1. Sc5Sb4Se in I4/m, on the lattice of Sc5Sb4Te: PET-OMat-S (machine-learned potential) bulk modulus 57 GPa
2. tetragonal Cd4Sb2Te in I4/mmm, tetragonal: r²SCAN+D3(BJ)-ATM+SOC volume 32.2 Å³/atom